Computed values

La4PtAu2Pb (Cm); r2SCAN+rVV10+SOC (remark: doubtful: it includes the strain energy of another functional's geometry); energy of mixing from La4Au3Pb and La4Pt3Pb in the Pmm2 structure: -0.675 meV/atom